Simulation summary

| crystal | space group | system | functional | remark | mean electron effective mass [m_e] |
|---|---|---|---|---|---|
| Pb2HfTiS6 | Pmm2 | at 6 GPa | DFT-PBEsol | doubtful | 0.36 |
| LaSbSc2O6 | R32 | - | DFT (r2SCAN) | - | 0.47 |
| LiBaGaP2 | I-4m2 | +1% uniaxial strain along [001] | GLLB-SC | - | 0.37 |
| PbSiF6 (lead silicofluoride) | R-3 | +1% biaxial strain in the (10-10) plane, other dimensions held | DFT-PBEsol | - | 0.86 |
| Ge2SSe | P21/m | -1.5% uniaxial strain along [010] | rev-vdW-DF2 | - | 0.25 |
| In3AlO6 | Cm | - | DFT-PBEsol | - | 0.23 |
| Bi4OSe4Te | Cm | - | r²SCAN+rVV10 | - | 0.29 |
| In3AlGa2Se6 | - | two-dimensional (2D) nanosheet | DFT-PBEsol | - | 0.17 |